We ran rev-vdW-DF2 on a bilayer of ZrSSe (S-Zr-Se from the bottom) in AbC AcB stacking (sites lettered from the bottom, anions in capitals) (remark: not checked against measurements; sensitive to the choice of valence shells) and found that its vdW gap d_vdW (atomic plane to atomic plane) is 3.038 Å.
We ran LDA on a two-layer ZrSSe on ZrSe2 heterostructure in the AbC AcB stacking, with Se-Zr-S sequence from the bottom in the top layer (sites lettered from the bottom, anions in capitals, strained to a common lattice) (remark: not checked against measurements; rough, as the gap is nearly or fully closed) and found that its vdW gap d_vdW (atomic plane to atomic plane) is 2.916 Å, its ΔV (top vacuum − bottom vacuum) is 188.9 mV, its ω_shear (rigid layers) is 15.3 1/cm and its rigid-layer LBM frequency is 37.0 1/cm.